DFT results

At the DFT (LDA) level, trigonal Mg<sub>4</sub>Zn<sub>4</sub>S<sub>7</sub>Se [#156] shows a cell volume per atom of 20.6 Å³ per atom.

At the DFT-PBEsol level, Ag2 In2 S1 Se1 Te2 [P1] shows a cell volume per atom of 29.0 Å³ per atom.